Ba4ZrRu3O12 in R-3m, (01-12) surface | r2SCAN | ionisation energy 3.10 eV
La2OSn in P4/nmm, #129 | r2SCAN | magnetic moment per atom 0.00 μ_B/atom
HgZnTe2 in I-42d | r2SCAN+rVV10 | maximum directional lattice thermal conductivity at 300 K from the Boltzmann transport equation with r2SCAN 1.09 W/mK
P4Ru in P21/c, #14 | r2SCAN | formation enthalpy -0.52 eV/atom